{"formula": "orthorhombic titanium orthosilicate (TiSiO4)", "sg": "No. 65", "case": "(010) surface plane, film thickness 9.5 Å", "xc": "HSEsol", "calculated energy band gap [eV]": 1.94}
{"formula": "RbNaF2", "sg": "R-3m", "case": "neutral Na interstitial, 28-atom cell", "xc": "LAK", "calculated largest energy gap near the Fermi level [eV]": 6.422, "calculated HOMO-LUMO gap [eV]": 0.000}
{"formula": "monoclinic ZrTaNb4N6", "sg": "No. 8", "xc": "r²SCAN", "calculated energy band gap [eV]": 0.00}
{"formula": "monoclinic W2MoS4Se2", "sg": "No. 8", "xc": "PBE+D3(BJ)", "remark": "doubtful", "electron effective mass [m_e]": 0.60}
{"formula": "BiSb3Se2Te4", "sg": "Cm", "case": "sheet, 1 layer", "xc": "MACE-MPA-0+D3(BJ) (machine-learned potential)", "cleavage energy E_cl [J/m^2]": 0.44}
{"formula": "monoclinic In3Al2P3As2", "sg": "No. 8", "case": "neutral In vacancy (site 1 of 3), supercell of 30 atoms", "xc": "r²SCAN", "average outward movement of the atoms coordinating the defect site [Å]": -0.274, "maximum displacement of a host atom from its unrelaxed position [Å]": 0.393}
{"formula": "WS2", "case": "neutral W-on-S antisite in a sheet, 36-atom cell", "xc": "GGA-PBEsol", "total spin moment per cell [μ_B]": 2, "maximum site-projected spin moment [μ_B]": 1.828}
{"formula": "orthorhombic Ga3AlSb4", "sg": "No. 25", "xc": "r²SCAN", "lattice parameter along the a axis [Å]": 4.346, "b-axis length [Å]": 8.692, "c [Å]": 6.146}
{"formula": "monoclinic ZrTi2SnTe8", "sg": "No. 10", "case": "nanosheet, 1 layer thick", "xc": "DFT-LDA", "remark": "doubtful: it includes the strain energy of another functional's geometry", "formation energy from the elements [eV atom⁻¹]": -0.47}
{"formula": "orthorhombic Ti2ZnSn", "sg": "No. 47", "xc": "r²SCAN", "density of states within about 0.2 eV of the Fermi energy [states/eV per atom]": 0.676}
{"formula": "orthorhombic Mo3ReS8", "sg": "No. 25", "xc": "DFT-LDA", "density of states within about 0.4 eV of the Fermi energy [states/eV per atom]": 0.239}
{"formula": "In2BPSb2", "sg": "P3m1", "xc": "GGA-PBE", "lattice parameter along the a axis [Å]": 4.187, "c [Å]": 10.60, "ρ_calc [g/cm³]": 5.312, "avg. NN distance r_NN [Å]": 2.458, "closest atom–atom distance [Å]": 2.282}